DFT results

Formula, Space group, System, Functional, Remark, Vacuum work function [eV], experimental value
FeMoAs2, Pmn21, "(100) surface, 10.0 Å film", DFT (PBE), -, 4.49, -
MoVS₄, "Pmma, No. 51", "atomically thin sheet, N = 2 layers", DFT-LDA, -, 6.12, -
Sn₃Ge₃H₂, -, "atomically thin sheet, F substituted for the outermost H atoms", DFT (PBEsol), -, 6.66, -
Mg2Sn2As3, R3m, "(11-20) surface, 6.1 Å film", r2SCAN meta-GGA, -, 4.38, -
Co₄Pd₃, "C2/m, No. 12", "(100) facet, 15.6 Å thick film", DFT (PBEsol), -, 4.77, -
CoNiGeSi, Pmm2, "(110) surface, 6.7 Å film", r2SCAN meta-GGA, -, 4.77, -
Pt₂S₂SeTe, "P3m1, No. 156", "atomically thin sheet, N = 2 layers", DFT (PBE), doubtful, 5.68, -
AgPt₃Au₂, "C2, No. 5", "(100) facet, 7.0 Å thick film", DFT (PBEsol), -, 5.65, -
Ru, -, "(10-10) film, about 7 Å thick", DFT (PBEsol), -, 5.09, -
NbSSe, "R3m, No. 160", "atomically thin sheet, N = 4 layers", PBE+D3(BJ), doubtful, 5.64, -
TiSSe, -, "V_S⁰ defect in a sheet, cell size N_atoms = 36", DFT (PBE), doubtful, 5.16, -
C16 Zr₂Fe, -, "(101) facet, 4.2 Å thick film", DFT-LDA, -, 3.89, -
orthorhombic NiSi, "Pnma, No. 62", "(100) facet, 7.6 Å thick film", DFT (PBEsol), -, 4.72, NiSi (Pnma): work function = 4.7 eV
TaRuN, "P4/nmm, No. 129", "(100) facet, 7.6 Å thick film", DFT (PBE), -, 4.30, -
Mg₅In, "P6̄2m, No. 189", "(101̄0) facet, 19.2 Å thick film", DFT (PBEsol), -, 3.47, -
CuCrF4, Cmmm, "(100) surface, 13.5 Å film", DFT (PBEsol), -, 5.70, -
CoSi2, -, "(111) film, about 12 Å thick", DFT (PBE), -, 5.03, -
NaCl-type LuSe, -, "(110) facet, 8.0 Å thick film", PBE+D3, -, 3.23, -
MoSeTe, -, sheet, HSE06 hybrid DFT, doubtful: this k-mesh is coarse for a metal, 4.63, -
AgCu, "P3m1, No. 156", "(112̄0) facet, 8.2 Å thick film", r2SCAN meta-GGA, -, 4.19, -
hexagonal Ag₂O, "P3̄m1, No. 164", "(112̄0) facet, 6.2 Å thick film", r2SCAN meta-GGA, -, 4.96, -
W₂Mo, "Fmmm, No. 69", "(010) facet, 6.7 Å thick film", DFT (PBE), -, 4.78, -
Fe₃Ni, "Cmmm, No. 65", "(010) facet, 3.9 Å thick film", optB86b-vdW, -, 4.96, -
SbTiO₃, "R3m, No. 160", "(112̄0) facet, 8.5 Å thick film", DFT-LDA, doubtful, 3.46, -